{"compound": "bare Ir(111)", "system": "surface Ir atom (bonded to 9 Ir, and to Si of the adsorbate; 0.1 Å above the adsorbate-free surface's top heavy atom) beside reacted SiHCl3 (split into Cl2Si (on Ir), H (on Ir) and Cl (on Ir)), coverage 0.98 per nm²", "method": "PBEsol ΔSCF on r2SCAN+rVV10 geometries", "remark": "its lab check passed, but had no case like this; other products may be lower", "BE(Ir 4f7/2) relative to the Fermi edge with single-line experimental calibration [eV]": 60.48, "Ir 4f7/2 CLS relative to the substrate component [eV]": -0.33}